First-principles data

wurtzite gallium mononitride, Li-for-Ga substitution complexed with a S-for-N substitution, net spin moment: 2 μB for charge +1, 1 μB for charge 0 by DFT-r2SCAN (remark: one charge would lose its carrier to a band; this method missed its lab check) => transition level above valence band (+1/0) -0.04 eV, transition level below conduction band (+1/0) 2.40 eV
4H-SiC in P63mc, Mg on Si's site next to Si on C's site, on the quasi-cubic site of C and the quasi-cubic site of Si, net spin 1 μB at charge +1 and 0 μB at charge 0, in a metastable form at charge +1 by DD-r2SCAN (remark: one charge is never the lowest (negative U)) => transition level above valence band (+1/0) 0.59 eV, transition level below conduction band (+1/0) 2.92 eV
quartz-type germanium(IV) oxide, Al-for-Ge substitution complexed with an Y-for-Ge substitution, charge-state-specific ground-state geometry by DFT-r2SCAN (remark: not checked against measurements) => transition level above valence band (0/-1) 1.77 eV, pressure coefficient of the transition level's height above the valence band (0/-1) 16 meV/GPa, pressure coefficient of the transition level's depth below the conduction band (0/-1) 25 meV/GPa
2H-aluminium nitride, C-for-N substitution complexed with a Mg-for-Al substitution, charge-state-specific ground-state geometry by DFT-r2SCAN (remark: the pair may not be bound; not checked against measurements) => transition level above valence band (-1/-2) 2.58 eV, pressure coefficient of the transition level's height above the valence band (-1/-2) 6 meV/GPa, pressure coefficient of the transition level's depth below the conduction band (-1/-2) 36 meV/GPa
rutile MgF2 in P42/mnm, P on Mg's site by DD-RSH-CAM (remark: an unsure finite-size correction; a charge may not be stable; the host's gap may be too wide) => transition level above valence band (-4/-5) 13.03 eV, transition level below conduction band (-4/-5) 1.18 eV
monoclinic hafnium(IV) oxide, Si-for-Hf substitution complexed with a W-for-Hf substitution, N↑ − N↓ equivalent to 1 μB at q = +1 and 2 μB at q = 0, higher-lying local minimum at q = +1 by HISS (remark: this method missed its lab check) => transition level above valence band (+1/0) 3.77 eV, transition level below conduction band (+1/0) 2.81 eV
c-diindium trioxide, Na-for-In substitution, In site, CN = 6 (O), d_avg = 2.18 Å, M = 1 μB (q = -1), 0 μB (q = -2) by DFT-r2SCAN (remark: one charge is never the lowest (negative U); this method missed its lab check) => transition level above valence band (-1/-2) 0.57 eV, transition level below conduction band (-1/-2) 1.10 eV
hafnium zirconate in #4, Pt-for-Zr substitution, chemically ordered alloy by r2SCAN with HSE06 band edges (remark: spin-orbit coupling matters here, and is left out; less sure for a partly filled d or f shell; the carriers may be the host's own; a charge may not be stable; the host's gap may be too narrow) => transition level above valence band (+3/+1) 0.66 eV, transition level below conduction band (+3/+1) 5.05 eV
Al4Sb3As in #215, B-for-As substitution, chemically ordered alloy by DFT-HSE06 (remark: not converged with the cell's size; spin-orbit coupling matters here, and is left out; may be too deep) => transition level above valence band (0/-1) 0.17 eV, transition level below conduction band (0/-1) 1.25 eV
m-zirconium(IV) oxide, Ge-for-Zr substitution complexed with a N-for-O substitution, charge-state-specific ground-state geometry by DFT-HSE06 (remark: its two charges lie on unlike sites or axes; not checked against measurements) => transition level above valence band (+1/-1) 2.22 eV, pressure coefficient of the transition level's height above the valence band (+1/-1) 3 meV/GPa, pressure coefficient of the transition level's depth below the conduction band (+1/-1) -6 meV/GPa
monoclinic gallium sesquioxide, Ca-for-Ga substitution complexed with a Li-for-Ga substitution, charge-state-specific ground-state geometry by DFT-r2SCAN (remark: not checked against measurements) => transition level above valence band (-1/-2) 1.13 eV, pressure coefficient of the transition level's height above the valence band (-1/-2) 11 meV/GPa, pressure coefficient of the transition level's depth below the conduction band (-1/-2) 34 meV/GPa
sphalerite (zinc monosulfide), As-for-Zn substitution by DFT-HSE06 (remark: a charge may not be stable; the host's gap may be too narrow) => transition level above valence band (+3/+2) 0.17 eV, transition level below conduction band (+3/+2) 3.21 eV, transition level above valence band (+2/+1) 0.39 eV, transition level below conduction band (+2/+1) 2.99 eV